Calculated properties

Compound & Case & Functional & Remark & Indium-115 quadrupolar coupling C_Q [MHz] \\
\hline
amorphous In-Ga-Zn-O (In:Ga:Zn = 3:2:1) & In atom (bonded to 6 O at 2.07 to 2.51 Å), defect-free quenched configuration #4 & LAK on r²SCAN geometries & such values missed their lab check, which had only other elements; a learned potential made the glass & -322 \\